First-principles data

rutile-phase TiO2 containing 2 Ga in place of Ti and 1 vacant O site per 8 formula units (lowest arrangement found, (110) film clamped to the lattice of IrO2, space group P1, the ideal rutile cell's axes a ≤ b) was studied in DFT-LDA (remark: not checked against measurements; for one orientation of the dopants; the cell is polar, so this may be a frozen ferroelectric's response; undoped rutile TiO2 comes out much too soft; includes local shifts around the defects), where its polarization estimated from nominal ionic charges equals 18.5 μC/cm².
Within DFT (PBEsol), perovskite SrTiO3 with 1 Hf for Ti in 4 formula units ((110) film at -2% biaxial strain, space group P1, pseudocubic axes a ≤ b) (remark: not checked against measurements; for one orientation of the dopants; the cell is polar, so this may be a frozen ferroelectric's response; omits the quantum motion that keeps real SrTiO3 non-polar; includes local shifts around the defects) is found to have a polarization estimated from nominal ionic charges of 9.3 μC/cm².
Within DFT-LDA, perovskite-phase SrTiO3 with Ba occupying 1 of the Sr sites in 4 formula units ((001) film at -1% biaxial strain, space group Cmm2, pseudocubic axes a ≤ b) (remark: not checked against measurements; for one orientation of the dopants; the cell is polar, so this may be a frozen ferroelectric's response; omits the quantum motion that keeps real SrTiO3 non-polar; includes local shifts around the defects) is found to have a polarization estimated from nominal ionic charges of 12.7 μC/cm².
Within DFT-LDA, perovskite SrTiO3 with 1 Y for Ti and 1 Nb for Ti in 4 formula units (lowest arrangement found, stress-free, space group P1, pseudocubic axes a ≤ b ≤ c) (remark: not checked against measurements; the cell is polar, so this may be a frozen ferroelectric's response; omits the quantum motion that keeps real SrTiO3 non-polar; includes local shifts around the defects) is found to have a polarization estimated from nominal ionic charges of 20.1 μC/cm².
Within DFT (PBEsol), the perovskite compound SrTiO3 ((001) film at -0.5% biaxial strain, space group Cm, pseudocubic axes a ≤ b) (remark: not checked against measurements; functionals disagree on whether it's polar; the cell is polar, so this may be a frozen ferroelectric's response; its symmetry isn't settled; omits the quantum motion that keeps real SrTiO3 non-polar) is found to have a polarization estimated from nominal ionic charges of 9.8 μC/cm².
Within DFT (PBEsol), rutile-phase TiO2 containing 2 Al in place of Ti and 1 vacant O site per 16 formula units (lowest arrangement found, (110) film clamped to the lattice of SnO2, space group P1, the ideal rutile cell's axes a ≤ b) (remark: not checked against measurements; the rutile cell can't hold a distortion that may lower it; for one orientation of the dopants; the cell is polar, so this may be a frozen ferroelectric's response; undoped rutile TiO2 comes out much too soft; includes local shifts around the defects) is found to have a polarization estimated from nominal ionic charges of 8.9 μC/cm².
Within DFT-LDA, (Sc, Nb) co-doped CaTiO3 perovskite (1 Sc and 1 Nb on Ti sites per 8 f.u.) (lowest arrangement found, stress-free, space group P1, pseudocubic axes a ≤ b ≤ c) (remark: not checked against measurements; the cell is polar, so this may be a frozen ferroelectric's response; includes local shifts around the defects) is found to have a polarization estimated from nominal ionic charges of 3.9 μC/cm².
rutile TiO2 codoped with 1 Al_Ti and 1 F_O per 8 f.u. (lowest arrangement found, (110) film clamped to the lattice of RuO2, space group Cm, the ideal rutile cell's axes a ≤ b) was studied in DFT-LDA (remark: not checked against measurements; the cell is polar, so this may be a frozen ferroelectric's response; undoped rutile TiO2 comes out much too soft; includes local shifts around the defects), where its polarization estimated from nominal ionic charges equals 23.2 μC/cm².
Within r2SCAN+rVV10, the perovskite compound BaTiO3 ((111) film at 0% biaxial strain, space group Cm, pseudocubic axes a ≤ b ≤ c) (remark: not checked against measurements; functionals give different space groups; the cell is polar, so this may be a frozen ferroelectric's response) is found to have a polarization estimated from nominal ionic charges of 23.2 μC/cm².
rutile TiO2 with 1 Be for Ti and 2 Sb for Ti in 8 formula units (lowest arrangement found, stress-free, space group P1, the ideal rutile cell's axes a ≤ b) was studied in DFT-LDA (remark: not checked against measurements; the rutile cell is partly reconstructed; the cell is polar, so this may be a frozen ferroelectric's response; undoped rutile TiO2 comes out much too soft; includes local shifts around the defects), where its polarization estimated from nominal ionic charges equals 28.4 μC/cm².
the perovskite compound SrTiO3 ((001) film clamped to the lattice of SrMoO3, space group Ima2, pseudocubic axes a ≤ b) was studied in r2SCAN+rVV10 (remark: not checked against measurements; the cell is polar, so this may be a frozen ferroelectric's response; omits the quantum motion that keeps real SrTiO3 non-polar), where its polarization estimated from nominal ionic charges equals 21.8 μC/cm².
Within DFT (PBEsol), rutile-phase TiO2 containing 2 Y in place of Ti and 1 vacant O site per 8 formula units (lowest arrangement found, (110) film at -2% biaxial strain, space group Cm, the ideal rutile cell's axes a ≤ b) (remark: not checked against measurements; for one orientation of the dopants; the cell is polar, so this may be a frozen ferroelectric's response; its symmetry isn't settled; undoped rutile TiO2 comes out much too soft; includes local shifts around the defects) is found to have a polarization estimated from nominal ionic charges of 7.5 μC/cm².